Simulation summary

r²SCAN-D4//ωB97X-D3(BJ) gives the homogeneous gas-phase protolytic reaction between SiI3CH3 and HI producing SiI4 and CH4 (remark: the same calculation in ωB97M-V missed its lab check on activation energies) a singlet TS enthalpy relative to isolated reactants (T = 298 K) of 200.7 kJ mol⁻¹.
ωB97M-V//ωB97X-D3(BJ) predicts that the vapor-phase oxidative addition (OA) step Ni(CO)3 + H2S → NiH(SH)(CO)3 (remark: this method missed its lab check on activation energies) has a singlet TS enthalpy relative to isolated reactants (T = 298 K) of 96.0 kJ mol⁻¹.